Calculated properties

Task: estimate the PBEsol (partly with r2SCAN force constants) + T-matrix result for interstitial F in diamond cubic Si in Fd-3m (charge -1) (remark: not checked against measurements).
Answer: minimum resonant phonon-scattering frequency, sharp or broad, from the phase shifts δ(ω) 2.7 THz

Task: estimate the PBEsol (partly with r2SCAN force constants) + T-matrix result for an iridium atom occupying an aluminum lattice site in alpha-alumina in R-3c, no. 167 (zero net charge) (remark: not checked against measurements).
Answer: minimum resonant phonon-scattering frequency, sharp or broad, from the phase shifts δ(ω) 4.5 THz

Task: estimate the HSE06 (partly with r2SCAN force constants) + T-matrix result for Sb on C's site in 4H-SiC in P63mc (4H polytype, hexagonal (h) C site, charge +1) (remark: not checked against measurements; the defect's scattering is probably a little low; a charged defect's resonance can depend on the cell's size; from a small supercell, whose images affect the defect strongly).
Answer: minimum resonant phonon-scattering frequency, sharp or broad, from the phase shifts δ(ω) 4.2 THz

Q: What does PBEsol (partly with r2SCAN force constants) + T-matrix give for the sodium interstitial in beta-silicon nitride (in the q = +1 charge state) (remark: not checked against measurements; the defect's scattering is probably a little low; a charged defect's resonance can depend on the cell's size; this method makes the pure crystal's conductivity far too high; rough, as an atom is too loosely held to be harmonic)?
A: The minimum resonant phonon-scattering frequency, sharp or broad, from the phase shifts δ(ω) is 0.76 THz.

Task: estimate the PBEsol (partly with r2SCAN force constants) + T-matrix result for the copper interstitial in cubic boron arsenide (in the q = +1 charge state) (remark: not checked against measurements).
Answer: minimum resonant phonon-scattering frequency, sharp or broad, from the phase shifts δ(ω) 3.2 THz